With ωB97M-V//ωB97X-D3(BJ), we obtain for the gas-phase dissociation BCl(OtBu)⁻ (in loosely held pieces) → BCl⁻ + OtBu (remark: not checked against measurements) a ΔE of dissociation at 0 K of 5.65 eV. With DD-r2SCAN, we obtain for a Mo interstitial (Mo_i) in 4H-carborundum (P63mc, #186) (μ_tot(q = +2) = 2 μB, μ_tot(q = +1) = 1 μB) (remark: the spin is unsure; such values missed their lab check) a PL band width W(0 K) for electron capture by the +2 state of 0.38 eV and a PL FWHM (0 K, hole capture, initial charge +1) of 0.37 eV. Calculations on the hcp Ru(0001) / 2 atomic planes of bcc Mo(110) / hcp Ru(0001) junction (stack listed bottom to top, 15:14:15 surface unit cells, maximum strain 1.8%, twist between close-packed rows of successive crystals 11° then 11°) with PBEsol (remark: the same calculation in r2SCAN missed its lab check; an idealized interface) yield a work of adhesion between the molybdenum and the upper ruthenium of 5.22 J m⁻². Calculations on the reaction IrCp(CO)2* → Ir(cyclo[CCHCHCHCH])(CO)2* + H* on Ir(111) with optB88-vdW//rev-vdW-DF2 (remark: this method puts whole depositions too far uphill) yield a reaction energy E_rxn, non-interacting separate adsorbates of -0.29 eV. Calculations on a substitutional Fe impurity at the Zr site (FeZr) in monoclinic zirconium oxide (spin-5/2 center with charge +1 and roughly C1 symmetry) with PBEsol on HSE06 geometries (remark: not a gapped ground state in this method) yield a sum of Fe atomic spin populations of 3.23 electrons, a sum of O atomic spin populations of 1.75 electrons and a sum of Zr atomic spin populations of 0.02 electrons. Calculations on an intermediate of the gas-phase ligand exchange ScBr3 + BH3 → ScHBr2 + BH2Br (singlet, with both the old and the new bonds) with ωB97X-D3(BJ) yield a B-Br bond distance (bond that forms during the reaction) of 2.14 Å and a MBO(B–Br) for the bond formed during the reaction of 0.76. Calculations on a substrate-free film with 6 layers of cations cut parallel to (001) from a theta-phase Al2O3 crystal (C2/m) (indexed on a 11.8 × 2.9 × 5.6 Å cell, 2×1 cell, with 2 × (O replaced by 2 F) on each face per 34 Å² cell) with one-shot HSE06 on r2SCAN+rVV10 orbitals and geometries (remark: not checked against measurements) yield a γ_surf (mean of both faces, relative to the crystal and free HF and H2O at 0 K) of -0.71 J m⁻², an energy relative to the bulk α (corundum, R-3c) phase and free HF and H2O at 0 K of -80.6 meV per cation, an energy of the crystal that it was cut from relative to the bulk α (corundum, R-3c) phase of 45.1 meV per cation, a ΔE per O → 2 F exchange vs. the bare slab (HF in, H2O out, negative if favorable) of -3.263 eV and an ionisation energy minus that of the adsorbate-free film (taken from the bulk valence band edge, mean of both sides) of 1.99 eV. Calculations on the Sc + Y system (two neutral atoms in free space) (Φ = V/V_C, with V_C the bare-nucleus Coulomb repulsion, lowest electronic state found) with scalar-relativistic r2SCAN (remark: not checked against measurements) yield a φ(r = 0.6 Å) of 0.0424, a φ(r = 0.7 Å) of 0.0303, a φ(r = 0.8 Å) of 0.0217, a φ(r = 0.9 Å) of 0.0153, a φ(r = 1 Å) of 0.0109 and a φ(r = 1.1 Å) of 0.00788. With scalar-relativistic Hartree-Fock, we obtain for the Zn + Mo system (two neutral atoms in free space) (pair energy minus the sum of the isolated-atom energies, lowest state found) (remark: not checked against measurements) an interatomic potential energy U(r) at r = 0.3 Å of 8055.4 eV, an interatomic potential energy U(r) at r = 0.35 Å of 5428.1 eV, an interatomic potential energy U(r) at r = 0.4 Å of 3759.0 eV, an interatomic potential energy U(r) at r = 0.45 Å of 2683.3 eV, an interatomic potential energy U(r) at r = 0.5 Å of 1977.6 eV and an interatomic potential energy U(r) at r = 0.6 Å of 1060.0 eV. With rev-vdW-DF2, we obtain for adsorbed CH2C(O)CHCHCHCHCH on Mo(110) a d_min(C–Mo), adsorbate C to surface Mo of 2.16 Å, a d_min(H–Mo), adsorbate H to surface Mo of 2.08 Å, a d_min(O–Mo), adsorbate O to surface Mo of 2.12 Å, a r(C–H) within the adsorbate of 1.15 Å, a maximum C-C bond length within the adsorbate of 1.47 Å and a r(C–O) within the adsorbate of 1.37 Å. With ωB97M-V/C-PCM//B3LYP-D4, we obtain for Si nitride Si-N bond cleavage by F⁻ (Si(OH)3-NH2 cluster, water as solvent) (no further explicit waters, etchant at 1 mol/L, associative path) (remark: this method missed its lab check; in ωB97M-V/SMD it lies below a neighboring minimum, so is no barrier from that side; with so few waters the separated reactants lie too high, so the etchant seems too reactive) a Gibbs energy at 25 °C of the second transition state, where the silicon–nitrogen bond breaks, referenced to infinitely separated reactants of -4.8 kJ/mol. With PBEsol, we obtain for Mn interstitial migration in rutile stannic oxide (path: the lowest for long-range travel along one line, charge +3) (remark: not checked against measurements) a migration barrier of 0.55 eV and a migration volume (positive if pressure raises the barrier) of 1.7 Å^3.